{"compound": "gas-phase reaction Si(CH3)2(N(CH3)2)2 + SiH(NH2)3 → SiH(CH3)2(N(CH3)2) + Si(NH2)3(N(CH3)2)", "system": "second reactant: a molecular model of a hydride on nitride; surface modeled: silicon nitride", "method": "PW6B95-D3(BJ)//ωB97X-D3(BJ)", "remark": "not checked against measurements", "ΔrH(298 K) [kJ/mol]": -0.7}
{"compound": "Al₃Os₂", "space_group": "I4/mmm", "system": "crystal structure from r2SCAN", "method": "HSE", "vF (Fermi-surface average) [×10⁵ m/s]": 7.63}
{"compound": "Si(111) with one Cl on each top Si atom", "system": "etch step Cl2(g) → Cl (held as an anion, near the surface but with no covalent bond to it) + Cl (on its neighbour Si and a further Si), with the surface's Si-Si parted (the first reaction of Cl2 near the Si-Si back bond of (*Si)3SiCl), lateral cell area of 1.15 nm²", "method": "HSE06-D3(BJ)//r²SCAN+rVV10 with a CCSD(T) cluster correction", "remark": "not checked against measurements", "energy of adsorption before the reaction step (negative if bound) [eV]": -0.14, "product energy with respect to the separated reactants [eV]": 1.70}
{"compound": "the gas-phase reaction FeCpCl(CO)2 → FeCpCl(CO) + CO", "method": "a collision-limit estimate on PBE0-D3(BJ)", "remark": "not checked against measurements; a ground state's spin is unsure", "log₁₀ of the upper-bound high-pressure-limit rate coefficient in s⁻¹ at 200 °C": 8.6, "log₁₀ of the upper-bound high-pressure-limit rate coefficient in s⁻¹ at 300 °C": 10.5, "log₁₀ of the upper-bound high-pressure-limit rate coefficient in s⁻¹ at 400 °C": 11.7}
{"compound": "clean C54-TiSi₂(001)", "system": "reaction Ru(acac)2(CO)2 → Ru(acac)2(CO)* + CO* (with further changes of bonds; Ru(acac)2(CO)2 = bis(acetylacetonato)dicarbonylruthenium), A = 1.57 nm², P = 10 Pa", "method": "transition-state theory on optB88-vdW//r²SCAN+rVV10", "remark": "r2SCAN+rVV10 missed its lab check on sticking probabilities; a lower path may exist; a lower, reacted state exists; includes a rearrangement of the surface; the adsorbed molecule has a nearly broken bond; the slab has a lower form; with estimated vibrations", "decadic logarithm of the rate coefficient in s⁻¹ for reaction out of the adsorbed state at 250 °C": -8.0}
{"compound": "a-GaZnO (Ga:Zn = 2:1)", "system": "hydroxyl's O at interstitial H (charge +1)", "method": "HSE06 ΔSCF on r²SCAN geometries", "remark": "a learned potential made the glass; some sites include a lasting rearrangement of the glass", "1σ width of the O 1s core-level shift (CLS) distribution for 6 sites [eV]": 0.35}
{"compound": "the reaction BH3* → BH2* + H* on Mo(110) precovered with 1.7 (CH3)3CN per nm²", "system": "1.75 nm² cell", "method": "harmonic transition-state theory on RPBE//rev-vdW-DF2", "log10(kf/s⁻¹) at 200 °C": 10.8, "log10(kf/s⁻¹) at 300 °C": 11.3, "log10(kf/s⁻¹) at 400 °C": 11.7, "lg(k_rev/s⁻¹) at 300 °C, site-normalised, unit coverages": 7.6}
{"compound": "substitutional Zn atom in the top layer of W(110)", "method": "rev-vdW-DF2", "height h of Zn above the top atoms of the bare surface [Å]": 0.30, "off-site relaxation distance of zinc [Å]": 0.30, "nearest-neighbor Zn–W distance [Å]": 2.81, "AIM atomic charge q_Zn [e]": -0.09, "greatest distance moved by a host atom [Å]": 0.06}